Simulation summary

Task: estimate the DFT-r2SCAN result for interstitial H in BaGdPt2 (Pmn21) (remark: sensitive to the k-mesh).
Answer: Eb of one added H atom 0.24 eV

Task: estimate the DFT-r2SCAN result for Hᵢ in ZrNb₂B₆ (P6/mmm).
Answer: Eb of one added H atom -2.08 eV, ΔV on adding one H atom 2.7 Å^3 and difference in total cell magnetic moment (with minus without one interstitial H atom) 0.00 Bohr magnetons

Task: estimate the DFT (LDA) result for Hᵢ in SrYPd₂ (R3).
Answer: Eb of one added H atom 0.82 eV, ΔV on adding one H atom -5.9 Å^3 and difference in total cell magnetic moment (with minus without one interstitial H atom) 0.00 Bohr magnetons

Task: estimate the BEEF-vdW result for Hᵢ in LaScPt (I4/mmm).
Answer: Eb of one added H atom 0.61 eV, ΔV on adding one H atom 0.4 Å^3 and difference in total cell magnetic moment (with minus without one interstitial H atom) 0.00 Bohr magnetons

Task: estimate the DFT-r2SCAN result for interstitial H in PaNi2Si2 (I4/mmm).
Answer: Eb of one added H atom -0.36 eV, ΔV on adding one H atom 2.3 Å^3 and difference in total cell magnetic moment (with minus without one interstitial H atom) 0.00 Bohr magnetons

Task: estimate the DFT-r2SCAN result for Hᵢ in Rh₃Ga₂Ge₅ (Fmm2).
Answer: Eb of one added H atom -0.84 eV, ΔV on adding one H atom 3.6 Å^3 and difference in total cell magnetic moment (with minus without one interstitial H atom) 0.00 Bohr magnetons

Task: estimate the DFT-r2SCAN result for Hᵢ in Lu₅Ni₂Sn (I4/mcm).
Answer: Eb of one added H atom 1.16 eV, ΔV on adding one H atom -0.9 Å^3 and difference in total cell magnetic moment (with minus without one interstitial H atom) 0.00 Bohr magnetons

Task: estimate the DFT-r2SCAN result for Hᵢ in YCo₂B₂C (I4/mmm).
Answer: Eb of one added H atom -0.34 eV, ΔV on adding one H atom 0.9 Å^3 and difference in total cell magnetic moment (with minus without one interstitial H atom) 0.70 Bohr magnetons

Task: estimate the DFT (LDA) result for Hᵢ in AcNiGe₃ (I4mm).
Answer: Eb of one added H atom -0.48 eV, ΔV on adding one H atom 4.0 Å^3 and difference in total cell magnetic moment (with minus without one interstitial H atom) 0.00 Bohr magnetons

Task: estimate the DFT-r2SCAN result for interstitial H in La7Pd3 (P63mc).
Answer: Eb of one added H atom 0.85 eV, ΔV on adding one H atom 6.1 Å^3 and difference in total cell magnetic moment (with minus without one interstitial H atom) 0.00 Bohr magnetons

Q: What does DFT-r2SCAN give for interstitial H in Gd3Sc3IrPd2 (P-62m)?
A: The Eb of one added H atom is 0.61 eV, the ΔV on adding one H atom is 1.2 Å^3 and the difference in total cell magnetic moment (with minus without one interstitial H atom) is -0.54 Bohr magnetons.

Task: estimate the DFT-r2SCAN result for Hᵢ in Hf₂Nb₃Ge₄ (Pnma).
Answer: Eb of one added H atom -0.22 eV, ΔV on adding one H atom 1.5 Å^3 and difference in total cell magnetic moment (with minus without one interstitial H atom) 0.00 Bohr magnetons

Q: What does DFT-r2SCAN give for Hᵢ in HoPdCu₄ (Cmmm) (remark: 4f moments left out)?
A: The Eb of one added H atom is -0.03 eV, the ΔV on adding one H atom is 2.4 Å^3 and the difference in total cell magnetic moment (with minus without one interstitial H atom) is 0.00 Bohr magnetons.

Task: estimate the DFT-r2SCAN result for Hᵢ in CaCu5-type YCu₅ (P6/mmm).
Answer: Eb of one added H atom 0.08 eV, ΔV on adding one H atom 1.8 Å^3 and difference in total cell magnetic moment (with minus without one interstitial H atom) 0.00 Bohr magnetons

Q: What does BEEF-vdW give for Hᵢ in Ni₅Al₃Si₇ (C2)?
A: The Eb of one added H atom is -1.20 eV, the ΔV on adding one H atom is 3.4 Å^3 and the difference in total cell magnetic moment (with minus without one interstitial H atom) is 0.00 Bohr magnetons.

Task: estimate the DFT-PBEsol result for Hᵢ in ScRhIrSi₂ (P4/nmm).
Answer: Eb of one added H atom -0.36 eV, ΔV on adding one H atom 1.6 Å^3 and difference in total cell magnetic moment (with minus without one interstitial H atom) 0.00 Bohr magnetons

Task: estimate the DFT-r2SCAN result for Hᵢ in Y₂NiIn (Cmcm).
Answer: Eb of one added H atom 1.20 eV, ΔV on adding one H atom 0.2 Å^3 and difference in total cell magnetic moment (with minus without one interstitial H atom) 1.98 Bohr magnetons

Q: What does DFT-r2SCAN give for Hᵢ in DyFeNiSi₂ (I4̄m2) (remark: 4f moments left out)?
A: The Eb of one added H atom is -0.11 eV, the ΔV on adding one H atom is 1.6 Å^3 and the difference in total cell magnetic moment (with minus without one interstitial H atom) is 0.11 Bohr magnetons.

Q: What does DFT-r2SCAN give for Hᵢ in ErCo₂Si₂ (I4/mmm) (remark: 4f moments left out)?
A: The Eb of one added H atom is -0.30 eV, the ΔV on adding one H atom is 3.0 Å^3 and the difference in total cell magnetic moment (with minus without one interstitial H atom) is 1.24 Bohr magnetons.

Q: What does DFT-r2SCAN give for Hᵢ in HoIr₂Si₂ (P4/nmm) (remark: 4f moments left out)?
A: The Eb of one added H atom is -0.40 eV, the ΔV on adding one H atom is 2.2 Å^3 and the difference in total cell magnetic moment (with minus without one interstitial H atom) is 0.00 Bohr magnetons.

Q: What does DFT (LDA) give for Hᵢ in DyCu₂Si₂ (I4/mmm) (remark: 4f moments left out)?
A: The Eb of one added H atom is -0.50 eV, the ΔV on adding one H atom is 2.4 Å^3 and the difference in total cell magnetic moment (with minus without one interstitial H atom) is 0.00 Bohr magnetons.

Task: estimate the DFT-r2SCAN result for Hᵢ in TaV₂B₆ (P6/mmm).
Answer: Eb of one added H atom -2.29 eV, ΔV on adding one H atom 3.0 Å^3 and difference in total cell magnetic moment (with minus without one interstitial H atom) 1.72 Bohr magnetons

Q: What does DFT-r2SCAN give for Hᵢ in calcite-type AlBO₃ (R3̄c)?
A: The Eb of one added H atom is -3.43 eV, the ΔV on adding one H atom is 3.0 Å^3 and the difference in total cell magnetic moment (with minus without one interstitial H atom) is 1 Bohr magnetons.

Task: estimate the DFT-r2SCAN result for Hᵢ in Co₃CuAl₄ (Im3̄m).
Answer: Eb of one added H atom -0.65 eV, ΔV on adding one H atom 3.6 Å^3 and difference in total cell magnetic moment (with minus without one interstitial H atom) 0.12 Bohr magnetons

Task: estimate the DFT-r2SCAN result for Hᵢ in LaCu₄Al (Cmmm).
Answer: Eb of one added H atom 0.26 eV, ΔV on adding one H atom 1.3 Å^3 and difference in total cell magnetic moment (with minus without one interstitial H atom) 0.00 Bohr magnetons

Task: estimate the DFT-r2SCAN result for Hᵢ in YPd (Pm3̄m).
Answer: Eb of one added H atom 0.30 eV, ΔV on adding one H atom 2.3 Å^3 and difference in total cell magnetic moment (with minus without one interstitial H atom) 0.00 Bohr magnetons

Q: What does DFT-r2SCAN give for Hᵢ in Os₃IrB₄ (Amm2)?
A: The Eb of one added H atom is -1.42 eV, the ΔV on adding one H atom is 3.3 Å^3 and the difference in total cell magnetic moment (with minus without one interstitial H atom) is 0.00 Bohr magnetons.

Q: What does DFT-r2SCAN give for interstitial H in BaAl2 (Imma)?
A: The Eb of one added H atom is 0.37 eV, the ΔV on adding one H atom is 21.9 Å^3 and the difference in total cell magnetic moment (with minus without one interstitial H atom) is 0.00 Bohr magnetons.

Q: What does DFT-r2SCAN give for Hᵢ in Pd₁₃Tl₃ (P4/mmm)?
A: The Eb of one added H atom is 0.48 eV, the ΔV on adding one H atom is 2.3 Å^3 and the difference in total cell magnetic moment (with minus without one interstitial H atom) is 0.31 Bohr magnetons.

Q: What does DFT-r2SCAN give for Hᵢ in CaBeO₂ (P3₁21)?
A: The Eb of one added H atom is -2.55 eV, the ΔV on adding one H atom is 2.5 Å^3 and the difference in total cell magnetic moment (with minus without one interstitial H atom) is 1 Bohr magnetons.

Task: estimate the DFT-r2SCAN result for Hᵢ in Hf₂Ti₅Al₁₃ (Pmm2).
Answer: Eb of one added H atom 0.01 eV, ΔV on adding one H atom 0.8 Å^3 and difference in total cell magnetic moment (with minus without one interstitial H atom) 0.00 Bohr magnetons

Task: estimate the DFT-r2SCAN result for Hᵢ in NiAl₃ (Pnma).
Answer: Eb of one added H atom -0.65 eV, ΔV on adding one H atom 4.4 Å^3 and difference in total cell magnetic moment (with minus without one interstitial H atom) 0.00 Bohr magnetons